DFT results

| crystal | space group | case | method | remark | heat of formation [eV per atom] | experimental value |
|---|---|---|---|---|---|---|
| K5AgS3 | P-62m | - | LDA | - | -0.92 | - |
| CuBiSe2 | R3m | - | PBE | - | -0.11 | CuBiSe2 (phase not stated): formation enthalpy = -105.9 kJ/mol (298 K, EMF) |
| Ga2Al3N4As | Imm2 | - | LDA | - | -1.06 | - |
| Sr2HfTiO6 | P4/m | - | MACE-MPA-0 (machine-learned potential) | - | -3.40 | - |
| CdZn2Sc2O6 | R3m | - | r2SCAN | doubtful: it includes the strain energy of another functional's geometry | -2.49 | - |
| Ge2SbGaTe5 | P3m1 | P3m1 order with 10% unlike pairs | r2SCAN | doubtful: it includes the strain energy of another functional's geometry | -0.09 | - |
| TiSSe | - | 2D sheet | PBE | - | -1.21 | - |
| Ni12CdAl3 | P4/mmm | - | PBE | - | -0.29 | - |
| W6IrPt | P4/mmm | - | MACE-MPA-0 (machine-learned potential) | - | 0.02 | - |
| ordered In0.5Ga0.5Se | P4/ncc | - | LDA | doubtful: it includes the strain energy of another functional's geometry | -0.47 | - |
| Ge3Sn | P63mc | - | r2SCAN | doubtful: it includes the strain energy of another functional's geometry | 0.07 | - |
| Fe6SnGe2Si3 | P3m1 | - | PBEsol | - | -0.27 | - |